Sr2NbTiO6 (P4/mmm) was studied in SevenNet-l3i5 (machine-learned potential), where its mean atomic volume equals 13 Å³/atom.
Pt3NiSi4 (Pm) was studied in PET-OMat-S (machine-learned potential), where its mean atomic volume equals 15 Å³/atom.
Within PBE+D3(BJ), ordered GaTe0.5Se0.5 (P-3m1) is found to have a mean atomic volume of 27 Å³/atom.
Within PET-OMAD-S (machine-learned potential), Mg5Ag (R32) is found to have a mean atomic volume of 20 Å³/atom.
Within r²SCAN+rVV10, ordered W0.5Mo0.5STe (P-6m2) is found to have a mean atomic volume of 22 Å³/atom.
Within DFT-LDA, Ge2SiC (P3m1) (-1.5% isotropic strain within the (0001) plane) is found to have a mean atomic volume of 16 Å³/atom.
ScTaO4 (P-4m2) was studied in DFT (PBE), where its mean atomic volume equals 11 Å³/atom.
ordered Sn0.25Si0.75 (R3m) was studied in GFN1-xTB (tight binding), where its mean atomic volume equals 24 Å³/atom.